1. Ag2InSn [P4/mmm], neutral In vacancy, 32-atom cell, from the pure elements: GGA-PBEsol (remark: doubtful) E_f 0.46 eV